Calculated properties

Calculations on the (110) surface of La4AgIn (P4/mmm) (8.3 Å film) with HSEsol yield an E_vac − E_F of 3.08 eV.

With PBEsol, we obtain for Au4MnY (P4/mmm, No. 123) a lowest zone-centre optic mode frequency (negative when imaginary) of 53.83 1/cm.

With HSE06, we obtain for Au2TaZr7C4As2 (Cm, No. 8) (closely spaced impurity pair) a mean density of states in a window of roughly ±0.4 eV centred on E_F of 0.412 states/eV per atom.

Calculations on the (11-20) surface of NaYTl2Cl6 (R-3) (7.5 Å film) with HISS yield a calculated E_gap of 5.45 eV.